Calculated properties

orthorhombic Mg$_{4}$ZnS$_{4}$Te (space group Imm2)
functional: HSE06
volume: 24 Å³ per atom